RPBE+D3 run on gallium antimonide finished: V/N = 29.5 Å³/atom
vdW-DF-cx run on Chevrel-phase Mo6LiSe8 finished: enthalpy of formation = -0.61 eV per atom
PBEsol run on tetragonal ScLaPbO4 (I4mm, #107), +3% axial strain along [001] at fixed cross-section finished: mean nearest-neighbour (NN) spacing = 2.140 angstrom, shortest bond length from Pb to its first coordination sphere = 2.149 angstrom, longest Pb–neighbour distance in the first coordination sphere = 2.149 angstrom
PBEsol run on orthorhombic Ti3ZrSr4O12 (Pmmm, #47), external pressure of 2 GPa finished: electron band mass = 0.59 m₀
PBEsol run on tetragonal TcWO6 (P4/mmm, #123) finished: V/N = 13.4 Å³/atom
r2SCAN run on orthorhombic GaPtRe2 (Pmmm, #47) finished: density of electronic states g(E) within roughly 0.4 eV on either side of the Fermi level = 0.740 states/eV per atom
optB88-vdW run on monoclinic Au3Li2F6 (C2/m, #12) (remark: doubtful: it relaxed to a cell whose proportions differ from the given one's by over 8%) finished: enthalpy of formation = -1.53 eV per atom
PBE+D3(BJ) run on trigonal MoTaS2Te2 (P3m1, #156), external pressure of 1 GPa finished: density of electronic states g(E) within roughly 0.2 eV on either side of the Fermi level = 0.628 states/eV per atom